Calculated properties

compound & symmetry & case & method & remark & three-axis average of the transverse orbital MR at a field-mean free path product of 100 T nm [%] & three-axis average of the transverse orbital MR at a field-mean free path product of 1000 T nm [%] & longitudinal orbital magnetoresistance Δρ/ρ at Bℓ = 100 T nm, averaged over three axes [%] & longitudinal orbital magnetoresistance Δρ/ρ at Bℓ = 1000 T nm, averaged over three axes [%] \\
\hline
Nb5Si3B & P63/mcm & r2SCAN structure & r2SCAN with spin–orbit coupling + Boltzmann transport with a constant mean free path & not checked against measurements & 4.2 & 84 & 1.8 & 26 \\